Crystal, Space group, System, Theory, Result
As4BiIn8N2Sb, Cm, -, BEEF-vdW, density of states N(E) averaged over approximately E_F ± 0.4 eV 0.163 states/eV per atom
Au2ORb4, C2/m, "(010)-oriented surface, 8.7 Å film", PBEsol, E_vac − E_CBM 1.66 eV
FeGa, R-3m, -, N12, density of states N(E) averaged over approximately E_F ± 0.4 eV 0.794 states/eV per atom; spin polarization around the Fermi energy -34.79 %; maximum site-projected spin moment 2.123 Bohr magnetons
CuGa2Pd3, P4/mmm, -, MACE-MPA-0 (machine-learned potential), volume 14.5 Å³ per atom
Au2Pd7Ta3, I4/mmm, "neutral vacancy on the tantalum sublattice (V_Ta) (next to 12 Pd), 24-atom cell", HSE06, density of states N(E) averaged over approximately E_F ± 0.4 eV 0.412 states/eV per atom
SiTeV, P4/nmm, "2D sheet, 2 layers", rMS-RPBEl, density of states N(E) averaged over approximately E_F ± 0.2 eV 0.595 states/eV per atom
Ga5MoSc2, I4mm, "yttrium atom occupying a scandium lattice site (Y_Sc), 1 in 8", PBEsol, density of states N(E) averaged over approximately E_F ± 0.4 eV 0.427 states/eV per atom
CdK2N12, C2/m, "neutral oxygen interstitial defect (O_i), 45-atom cell", r2SCAN, total magnetic moment per cell 2 Bohr magnetons; maximum site-projected spin moment 0.872 Bohr magnetons